Calculated properties

CuNb2Zn (P4/mmm) by DFT-r2SCAN => 4d-projected electron count per Nb site in the occupied bands 4.6, mean energy of the filled niobium 4d states measured from the Fermi level -2.03 eV, 3d-projected electron count per Cu site in the occupied bands 9.6, mean energy of the filled copper 3d states measured from the Fermi level -3.38 eV, 3d-projected electron count per Zn site in the occupied bands 9.9, mean energy of the filled zinc 3d states measured from the Fermi level -7.24 eV
Ba(IO3)F (P21/c) by r2SCAN+rVV10 => 2p-projected electron count per F site in the occupied bands 5.8, centroid of the occupied F 2p PDOS (E_VBM = 0) -1.97 eV
As5GeLa6 (C2/m) by r2SCAN+rVV10 => 5d-projected electron count per La site in the occupied bands 2.0, 4f-projected electron count per La site in the occupied bands 0.1, mean energy of the filled lanthanum 4f states measured from the Fermi level -1.02 eV, 4s-projected electron count per Ge site in the occupied bands 1.5, mean energy of the filled germanium 4s states measured from the Fermi level -7.01 eV, 4p-projected electron count per Ge site in the occupied bands 3.0
Au4CaLaMg2 (R-3m) by DFT-r2SCAN => 5d-projected electron count per La site in the occupied bands 2.4, mean energy of the filled lanthanum 5d states measured from the Fermi level -2.48 eV, 4f-projected electron count per La site in the occupied bands 0.2, mean energy of the filled lanthanum 4f states measured from the Fermi level -2.39 eV, 5d-projected electron count per Au site in the occupied bands 9.8, mean energy of the filled gold 5d states measured from the Fermi level -4.91 eV
In6NbTi5 (Immm) by DFT-r2SCAN => 5p-projected electron count per In site in the occupied bands 2.4, mean energy of the filled indium 5p states measured from the Fermi level -3.24 eV
CrPd15Sn4 (P4/mmm) by DFT-r2SCAN => 3d-projected electron count per Cr site in the occupied bands 4.8, mean energy of the filled chromium 3d states measured from the Fermi level -1.84 eV, 4d-projected electron count per Pd site in the occupied bands 9.4, mean energy of the filled palladium 4d states measured from the Fermi level -2.79 eV, 5s-projected electron count per Sn site in the occupied bands 1.4, mean energy of the filled tin 5s states measured from the Fermi level -7.67 eV
Pb3Pd2RhY2Yb (Amm2) by DFT-r2SCAN => 5d-projected electron count per Yb site in the occupied bands 1.9, mean energy of the filled ytterbium 5d states measured from the Fermi level -3.34 eV, 4f-projected electron count per Yb site in the occupied bands 13.7, mean energy of the filled ytterbium 4f states measured from the Fermi level -0.61 eV, 4d-projected electron count per Y site in the occupied bands 1.9, mean energy of the filled yttrium 4d states measured from the Fermi level -2.35 eV
CaK2Se4Sn (I-42m) by r2SCAN+rVV10 => 3p-projected electron count per K site in the occupied bands 6.0, centroid of the occupied K 3p PDOS (E_VBM = 0) -13.03 eV, 5s-projected electron count per Sn site in the occupied bands 1.2, centroid of the occupied Sn 5s PDOS (E_VBM = 0) -7.30 eV, 5p-projected electron count per Sn site in the occupied bands 2.1, 4p-projected electron count per Se site in the occupied bands 4.9
C12H9BrN2 (P-1) by r2SCAN+rVV10 => 2p-projected electron count per C site in the occupied bands 2.7, centroid of the occupied C 2p PDOS (E_VBM = 0) -5.10 eV, 1s-projected electron count per H site in the occupied bands 0.7, centroid of the occupied H 1s PDOS (E_VBM = 0) -5.89 eV, 2p-projected electron count per N site in the occupied bands 3.4, centroid of the occupied N 2p PDOS (E_VBM = 0) -5.53 eV
CaH5La (I41md) by DFT-r2SCAN => 5d-projected electron count per La site in the occupied bands 2.0, centroid of the occupied La 5d PDOS (E_VBM = 0) -2.27 eV, 4f-projected electron count per La site in the occupied bands 0.2, centroid of the occupied La 4f PDOS (E_VBM = 0) -1.20 eV, 1s-projected electron count per H site in the occupied bands 1.3, centroid of the occupied H 1s PDOS (E_VBM = 0) -2.19 eV
AgF6RbTi (P312) by DFT-r2SCAN => 2p-projected electron count per F site in the occupied bands 5.6, centroid of the occupied F 2p PDOS (E_VBM = 0) -3.74 eV
ordered FeAs0.5P1.5 (Pm) by DFT-r2SCAN => 3p-projected electron count per P site in the occupied bands 3.4, centroid of the occupied P 3p PDOS (E_VBM = 0) -3.84 eV
Ge3PSc8Te4 (R-3m) by DFT-r2SCAN => 3p-projected electron count per P site in the occupied bands 4.2, mean energy of the filled phosphorus 3p states measured from the Fermi level -3.25 eV, 5s-projected electron count per Te site in the occupied bands 1.7, mean energy of the filled tellurium 5s states measured from the Fermi level -12.14 eV, 5p-projected electron count per Te site in the occupied bands 4.7, mean energy of the filled tellurium 5p states measured from the Fermi level -3.75 eV
Er3Ga8Ir3 (Immm) by DFT-r2SCAN => 5d-projected electron count per Er site in the occupied bands 2.1, mean energy of the filled erbium 5d states measured from the Fermi level -2.86 eV, 5d-projected electron count per Ir site in the occupied bands 8.0, mean energy of the filled iridium 5d states measured from the Fermi level -2.96 eV, 4s-projected electron count per Ga site in the occupied bands 1.0, mean energy of the filled gallium 4s states measured from the Fermi level -7.15 eV
In2Pd3SnY3 (Amm2) by DFT-r2SCAN => 5p-projected electron count per In site in the occupied bands 2.3, mean energy of the filled indium 5p states measured from the Fermi level -2.29 eV, 5s-projected electron count per Sn site in the occupied bands 1.3, mean energy of the filled tin 5s states measured from the Fermi level -7.82 eV, 5p-projected electron count per Sn site in the occupied bands 2.9, mean energy of the filled tin 5p states measured from the Fermi level -2.79 eV
Ca3Pd4Ga7 (C2/m) by DFT-r2SCAN => 4d-projected electron count per Pd site in the occupied bands 9.4, mean energy of the filled palladium 4d states measured from the Fermi level -3.44 eV, 4s-projected electron count per Ga site in the occupied bands 1.2, mean energy of the filled gallium 4s states measured from the Fermi level -6.38 eV, 4p-projected electron count per Ga site in the occupied bands 2.3, mean energy of the filled gallium 4p states measured from the Fermi level -3.05 eV
CaLa5P6 (C2/m) by r2SCAN+rVV10 => 5d-projected electron count per La site in the occupied bands 1.9, 4f-projected electron count per La site in the occupied bands 0.2, mean energy of the filled lanthanum 4f states measured from the Fermi level -0.74 eV, 3p-projected electron count per P site in the occupied bands 4.0, mean energy of the filled phosphorus 3p states measured from the Fermi level -1.08 eV
InMg3Se4 (P-43m) by r2SCAN+rVV10 => 5s-projected electron count per In site in the occupied bands 1.5, mean energy of the filled indium 5s states measured from the Fermi level -5.29 eV, 5p-projected electron count per In site in the occupied bands 1.4, 4p-projected electron count per Se site in the occupied bands 5.2, mean energy of the filled selenium 4p states measured from the Fermi level -4.34 eV
La2PdSi2 (C2/m) by DFT-r2SCAN => 3p-projected electron count per Si site in the occupied bands 2.9, mean energy of the filled silicon 3p states measured from the Fermi level -2.40 eV
YBiO2F2 (P-4m2) by DFT-r2SCAN => 2p-projected electron count per O site in the occupied bands 5.0, centroid of the occupied O 2p PDOS (E_VBM = 0) -2.33 eV, 2p-projected electron count per F site in the occupied bands 5.6, centroid of the occupied F 2p PDOS (E_VBM = 0) -5.75 eV
dibarium trisilicate (P21) by DFT-r2SCAN => 5p-projected electron count per Ba site in the occupied bands 5.9, centroid of the occupied Ba 5p PDOS (E_VBM = 0) -10.04 eV, 3p-projected electron count per Si site in the occupied bands 0.9, centroid of the occupied Si 3p PDOS (E_VBM = 0) -4.42 eV, 2p-projected electron count per O site in the occupied bands 5.2, centroid of the occupied O 2p PDOS (E_VBM = 0) -2.46 eV
AuC3NH5Cl (P21/m) by r2SCAN+rVV10 => 2p-projected electron count per C site in the occupied bands 2.9, centroid of the occupied C 2p PDOS (E_VBM = 0) -5.09 eV, 3p-projected electron count per Cl site in the occupied bands 5.6, centroid of the occupied Cl 3p PDOS (E_VBM = 0) -1.91 eV
Ti6GaSb2 (P-62m) by DFT-r2SCAN => 3d-projected electron count per Ti site in the occupied bands 3.0, mean energy of the filled titanium 3d states measured from the Fermi level -1.37 eV, 4s-projected electron count per Ga site in the occupied bands 1.2, mean energy of the filled gallium 4s states measured from the Fermi level -6.99 eV, 4p-projected electron count per Ga site in the occupied bands 2.8, mean energy of the filled gallium 4p states measured from the Fermi level -2.32 eV
As4HfNi3PdTi2 (Pm) by DFT-r2SCAN => 5d-projected electron count per Hf site in the occupied bands 3.1, mean energy of the filled hafnium 5d states measured from the Fermi level -3.36 eV, 3d-projected electron count per Ti site in the occupied bands 3.0, mean energy of the filled titanium 3d states measured from the Fermi level -2.37 eV, 3d-projected electron count per Ni site in the occupied bands 8.9, mean energy of the filled nickel 3d states measured from the Fermi level -2.30 eV